{"formula": "Al3Sb2P", "sg": "Cmc21", "case": "(100) surface, 12.5 Å film", "xc": "PBEsol", "EA [eV]": 4.0}